Computed values

compound; space group; system; method; remark; κL at room temperature with 1 × 10¹⁷ defects/cm³ [W/(m K)]; phononic thermal conductivity at room temperature with 1 × 10¹⁸ defects per cubic centimeter [W/(m K)]; lattice thermal conductivity at room temperature for a defect concentration of 1 × 10¹⁹ cm⁻³ [W/(m K)]; κL at room temperature with 1 × 10²⁰ defects/cm³ [W/(m K)]
3C-silicon carbide; F-43m; Nb_Si center, charge state +1, free-carrier scattering neglected; r²SCAN + T-matrix and Boltzmann transport; "this method missed its lab check on dopants that give free carriers; the defect's scattering is probably a little low; may not be converged in the phonon mesh"; 502; 478; 382; 211